According to GW (G₀W₀@PBEsol), GeC7 [P-43m, no. 215] has a theoretical Eg^dir of 3.564 eV.

According to HSE06, HfTiO4 (hafnium titanate) [Pc, no. 7] (-2.4% biaxial strain in the (001) plane) has a theoretical Eg^dir of 4.799 eV.

According to PBE+D3(BJ), WReS4 [P-3m1] has a formation energy from the elements of -0.7 eV/atom.

At the MACE-MPA-0 (machine-learned potential) level, Mn2PtGa [Pmmm, no. 47] shows a volume per atom of 14 Å^3/atom.